Simulation summary

TM gives orthorhombic HfTiGe (Ima2) a volume per atom of 17 Å^3/atom. DFT (r2SCAN) gives orthorhombic Ca2Y2AgAuSe2Te4 (Amm2) (remark: without LO-TO splitting) a highest Γ-point phonon frequency of 179 cm⁻¹.